At the r2SCAN meta-GGA level, the Rh-Hf-Al compound Rh2HfAl (space group I4/mmm) shows an elastic tensor component C11 of 284 GPa, an elastic tensor component C12 of 163 GPa, an elastic tensor component C13 of 170 GPa, an elastic tensor component C33 of 276 GPa, an elastic tensor component C44 of 100 GPa and an elastic tensor component C66 of 138 GPa.
According to r2SCAN meta-GGA, TaVMn2 (space group P4/mmm) has an elastic tensor component C11 of 505 GPa, an elastic tensor component C12 of 119 GPa, an elastic tensor component C13 of 130 GPa, an elastic tensor component C33 of 508 GPa, an elastic tensor component C44 of 93.4 GPa and an elastic tensor component C66 of 94.9 GPa.
According to r2SCAN meta-GGA, Y5GeSe4 (space group I4/m) has an elastic tensor component C11 of 168 GPa, an elastic tensor component C12 of 42.5 GPa, an elastic tensor component C13 of 23.5 GPa, an elastic tensor component C33 of 197 GPa, an elastic tensor component C44 of 32.5 GPa and an elastic tensor component C66 of 48.2 GPa.
At the r²SCAN+rVV10 level, the Ba-Ca-Bi compound Ba2Ca3Bi4 (space group P21/c) shows an elastic tensor component C46 of 0.5 GPa.
At the r2SCAN meta-GGA level, V9S8 (vanadium sulfide) (space group P1) shows an elastic tensor component C24 of 8.1 GPa, an elastic tensor component C25 of -2.5 GPa, an elastic tensor component C26 of -2.0 GPa, an elastic tensor component C34 of -4.7 GPa, an elastic tensor component C35 of -6.1 GPa and an elastic tensor component C36 of -2.5 GPa.
According to r²SCAN+U, LiCo(SO4)(OH) (space group P21/c) has an elastic tensor component C46 of 3.1 GPa.
According to r2SCAN meta-GGA, the Ti-Al-Sn compound Ti3Al2Sn (space group Cmmm) has an elastic tensor component C11 of 181 GPa, an elastic tensor component C12 of 85.8 GPa, an elastic tensor component C13 of 75.6 GPa, an elastic tensor component C22 of 178 GPa, an elastic tensor component C23 of 74.3 GPa and an elastic tensor component C33 of 194 GPa.
According to r²SCAN+rVV10, C14H10Li2O6 (space group P21/c) has an elastic tensor component C11 of 87.8 GPa, an elastic tensor component C12 of 9.7 GPa, an elastic tensor component C13 of 17.6 GPa, an elastic tensor component C22 of 24.4 GPa, an elastic tensor component C23 of 17.3 GPa and an elastic tensor component C33 of 34.1 GPa.
At the r2SCAN meta-GGA level, the Sc-Nb-Pd compound ScNb2Pd9 (space group I4/mmm) shows an elastic tensor component C11 of 257 GPa, an elastic tensor component C12 of 166 GPa, an elastic tensor component C13 of 150 GPa, an elastic tensor component C33 of 267 GPa, an elastic tensor component C44 of 100 GPa and an elastic tensor component C66 of 116 GPa.
At the r²SCAN+U level, SrV4O9 (strontium vanadium oxide) (space group P4/n) shows an elastic tensor component C16 of -24.3 GPa.
At the r²SCAN+U+rVV10 level, Cs6Fe2O5 (cesium iron oxide) (space group Cm) shows an elastic tensor component C44 of 9.2 GPa, an elastic tensor component C55 of 9.4 GPa, an elastic tensor component C66 of 13.9 GPa, an elastic tensor component C15 of 11.0 GPa, an elastic tensor component C25 of -1.5 GPa and an elastic tensor component C35 of 2.3 GPa.
At the r2SCAN meta-GGA level, NbON (space group C2/m) shows an elastic tensor component C11 of 312 GPa, an elastic tensor component C12 of 161 GPa, an elastic tensor component C13 of 142 GPa, an elastic tensor component C22 of 365 GPa, an elastic tensor component C23 of 104 GPa and an elastic tensor component C33 of 376 GPa.
At the r2SCAN meta-GGA level, Hf4CN2 (space group C2/m) shows an elastic tensor component C11 of 412 GPa, an elastic tensor component C12 of 93.0 GPa, an elastic tensor component C13 of 151 GPa, an elastic tensor component C22 of 446 GPa, an elastic tensor component C23 of 128 GPa and an elastic tensor component C33 of 383 GPa.
According to r2SCAN meta-GGA, CsSiB3O7 (space group Pna21) has an elastic tensor component C11 of 67.4 GPa, an elastic tensor component C12 of 18.3 GPa, an elastic tensor component C13 of 22.5 GPa, an elastic tensor component C22 of 27.0 GPa, an elastic tensor component C23 of 16.7 GPa and an elastic tensor component C33 of 126 GPa.
According to r²SCAN+rVV10, Ag3AuTe2 (silver gold telluride) (space group P-1) has an elastic tensor component C44 of 10.1 GPa, an elastic tensor component C55 of 13.1 GPa, an elastic tensor component C66 of 31.0 GPa, an elastic tensor component C14 of -0.5 GPa, an elastic tensor component C15 of 1.9 GPa and an elastic tensor component C16 of 1.4 GPa.
According to r2SCAN meta-GGA, Ba2Au4Zn3Ga (space group P-4m2) has an elastic tensor component C11 of 104 GPa, an elastic tensor component C12 of 32.3 GPa, an elastic tensor component C13 of 59.3 GPa, an elastic tensor component C33 of 86.9 GPa, an elastic tensor component C44 of 22.8 GPa and an elastic tensor component C66 of 3.2 GPa.
At the r2SCAN meta-GGA level, the La-Ag compound LaAg2 (space group P6/mmm) shows an elastic tensor component C11 of 104 GPa, an elastic tensor component C12 of 77.9 GPa, an elastic tensor component C13 of 44.9 GPa, an elastic tensor component C33 of 53.3 GPa and an elastic tensor component C44 of 19.6 GPa.
According to r²SCAN+rVV10, C8H2O3Br2 (space group P-1) has an elastic tensor component C44 of 4.8 GPa, an elastic tensor component C55 of 16.3 GPa, an elastic tensor component C66 of 7.3 GPa, an elastic tensor component C14 of 0.7 GPa, an elastic tensor component C15 of -2.5 GPa and an elastic tensor component C16 of -6.5 GPa.
At the r2SCAN meta-GGA level, the Ca-Mg compound Ca6Mg7 (space group R-3m) shows an elastic tensor component C11 of 53.6 GPa, an elastic tensor component C12 of 18.2 GPa, an elastic tensor component C13 of 13.6 GPa, an elastic tensor component C33 of 49.7 GPa, an elastic tensor component C44 of 11.3 GPa and an elastic tensor component C14 of 1.6 GPa.
At the r2SCAN meta-GGA level, CaAgF6 (calcium silver fluoride) (space group P-1) shows an elastic tensor component C11 of 81.5 GPa, an elastic tensor component C12 of 15.2 GPa, an elastic tensor component C13 of 32.8 GPa, an elastic tensor component C22 of 61.9 GPa, an elastic tensor component C23 of 48.3 GPa and an elastic tensor component C33 of 81.7 GPa.
At the r²SCAN+rVV10 level, Ba3Cd2Sb4 (barium cadmium antimonide) (space group C2/m) shows an elastic tensor component C11 of 65.4 GPa, an elastic tensor component C12 of 22.1 GPa, an elastic tensor component C13 of 16.9 GPa, an elastic tensor component C22 of 65.3 GPa, an elastic tensor component C23 of 34.4 GPa and an elastic tensor component C33 of 60.1 GPa.
According to r2SCAN meta-GGA, ZnScAlS4 (zinc scandium aluminum sulfide) (space group Imma) has an elastic tensor component C44 of 55.6 GPa, an elastic tensor component C55 of 49.7 GPa and an elastic tensor component C66 of 25.9 GPa.
According to r2SCAN meta-GGA, the Nb-Fe-Ir compound NbFe4Ir (space group F-43m) has an elastic tensor component C11 of 297 GPa, an elastic tensor component C12 of 154 GPa and an elastic tensor component C44 of 112 GPa.
At the r2SCAN meta-GGA level, Sc2NiPdC (scandium nickel palladium carbide) (space group P4/mmm) shows an elastic tensor component C11 of 247 GPa, an elastic tensor component C12 of 57.5 GPa, an elastic tensor component C13 of 82.1 GPa, an elastic tensor component C33 of 345 GPa, an elastic tensor component C44 of 45.6 GPa and an elastic tensor component C66 of 61.9 GPa.